First-principles data

A neutral vacancy on the Cd sublattice (site 1 of 4) in trigonal Cd₂HgS₃ (P3m1, #156) (36-atom cell, chemical potentials of the pure elements) was studied in rSCAN (remark: doubtful: it includes the strain energy of another functional's geometry), where its formation enthalpy equals 4.16 eV.
A neutral Ti antisite on the Mo site in trigonal TiMoN (P3m1, #156) (27-atom cell, chemical potentials of the pure elements) was studied in PBE (remark: doubtful: it includes the strain energy of another functional's geometry), where its formation enthalpy equals -1.66 eV.
A neutral In antisite on the Li site in tetragonal InLiO (P4/mmm, #123) (24-atom cell, chemical potentials of the pure elements) was studied in rev-vdW-DF2 (remark: doubtful: it includes the strain energy of another functional's geometry), where its formation enthalpy equals 2.05 eV.
A neutral vacancy on the Ti sublattice (next to 8 Al and 4 Co) in tetragonal Ti₂Co₃Al₃ (P4̄m2, #115) (32-atom cell, chemical potentials of the pure elements) was studied in LDA (remark: doubtful: it includes the strain energy of another functional's geometry), where its formation enthalpy equals 1.71 eV.
A neutral vacancy on the Se sublattice in trigonal Hg₃Zn₃Se₃Te₂S (P31m, #157) (36-atom cell, chemical potentials of the pure elements) was studied in r2SCAN, where its formation enthalpy equals 1.44 eV.
Within PBE, a neutral vacancy on the Ta sublattice in trigonal TaNb₂WC₂ (P3m1, #156) (24-atom cell, chemical potentials of the pure elements) is found to have a formation enthalpy of 4.84 eV.
Within PBEsol, the neutral O self-interstitial in trigonal Hf₆O (P3̄1c, #163) (42-atom supercell, Hf-rich conditions) is found to have a formation enthalpy of 0.65 eV.
A neutral S antisite on the Se site (next to 3 Nb) in trigonal NbSn₂S₄Se₂ (P3m1, #156) (36-atom cell, chemical potentials of the pure elements) was studied in r2SCAN (remark: doubtful: it includes the strain energy of another functional's geometry), where its formation enthalpy equals -0.30 eV.
Within PBE, a neutral vacancy on the Al sublattice in trigonal Ga₂AlP₃ (P3m1, #156) (24-atom cell, chemical potentials of the pure elements) is found to have a formation enthalpy of 4.64 eV.
A neutral vacancy on the Ta sublattice (site 1 of 4) in monoclinic ordered Ta₀.₈₇₅Nb₀.₁₂₅C (C2/m, #12) (32-atom cell, chemical potentials of the pure elements) was studied in PBE, where its formation enthalpy equals 4.17 eV.
A neutral Ga antisite on the Al site (site 1 of 2) in rhombohedral ordered Ga₀.₅Al₀.₅P (R3m, #160) (in-plane biaxial strain of -2.4%, (0001) orientation (pseudocubic {111}), 32-atom simulation cell, elemental phases as reference) was studied in MACE-MPA-0 (machine-learned potential), where its formation enthalpy equals 0.40 eV.
Within MACE-MPA-0 (machine-learned potential), a neutral N vacancy (next to 3 Si) in GeSi5N8 (I-4) (28-atom cell, from the pure elements) is found to have a formation enthalpy of 4.32 eV.